First-principles data

PET-MAD, in a cluster expansion on structures that the potential relaxed and DFT didn't predicts that wolframite-type ScTaO4 (P2/c) (pair: Sc Ta) has a disordering temperature T_dis (MLIP-CE) of 1770 K, a temperature at which the structure becomes fully disordered in a cluster expansion trained on machine-learning potential energies of 1990 K, an antisite concentration at 1000 K from a cluster expansion fitted to a machine-learned potential of 0.1 % and an energy of ordering from the cluster expansion of a machine-learned force field of 47 meV/atom.